Formula	Symmetry	Functional	Result
U3CeK3S8	#166	r²SCAN+rVV10	total DOS at the Fermi energy calculated with SOC 0.33 per eV per atom
LiSc2Ir	Fm-3m	r²SCAN	total DOS at the Fermi energy calculated with SOC 0.56 per eV per atom; cohesive energy including spin-orbit coupling 4.69 eV/atom
In5AuCa	#123	r²SCAN	total DOS at the Fermi energy calculated with SOC 0.42 per eV per atom
LiNiU2S5	Cmc21	r²SCAN	total DOS at the Fermi energy calculated with SOC 0.45 per eV per atom
ZnRh4Hf2Sc	#166	r²SCAN	total DOS at the Fermi energy calculated with SOC 0.59 per eV per atom; cohesive energy including spin-orbit coupling 5.76 eV/atom
Zn4AuAg4	#139	r²SCAN	total DOS at the Fermi energy calculated with SOC 0.24 per eV per atom
BiZn3Ba3	#176	r²SCAN	total DOS at the Fermi energy calculated with SOC 0.45 per eV per atom
AuPdCs5O2	#123	r²SCAN+rVV10	total DOS at the Fermi energy calculated with SOC 0.70 per eV per atom